freestanding (011)-oriented ZrO₂ thin film 8 cation layers thick, cut from the ferroelectric orthorhombic Pca2_1 phase, c as polar axis, peroxo groups on both surfaces from 3 additional O per 38 Å² on each
functional: r2SCAN+rVV10
remark: not checked against measurements
mean metal–ligand bond distance ⟨d⟩ in metal layer 7 numbered from the positive polar face: 2.138 angstrom
mean metal–ligand bond distance ⟨d⟩ in metal layer 8 numbered from the positive polar face: 2.163 angstrom